The reaction Hf-N-H* + BCl3 → Hf-N-BCl2* + HCl (next cycle's ligand exchange; following N-H* + HfCl4 → N-HfCl3* + HCl and then N-HfCl3* + NH3 → N-HfCl2(NH2)* + HCl and then N-HfCl2(NH2)* + NH3 → N-HfCl(NH2)2* + HCl and then N-HfCl(NH2)2* + NH3 → N-Hf(NH2)3* + HCl; the grafted Hf is bonded to one N and two NH2 of the surface) on β-Si3N4(0001) with 6.0 NH2 and 6.0 NH per nm² (1.50 nm² cell) was studied in transition-state theory on r²SCAN+rVV10 (remark: this method missed its lab check on barriers; the products lie above the transition state), where its log k (base 10, s⁻¹) relative to an intermediate as the starting state, T = 100 °C equals 4.3, its log k (base 10, s⁻¹) relative to an intermediate as the starting state, T = 200 °C equals 6.4, its log k (base 10, s⁻¹) relative to an intermediate as the starting state, T = 300 °C equals 7.7 and its log k (base 10, s⁻¹) relative to an intermediate as the starting state, T = 400 °C equals 8.7.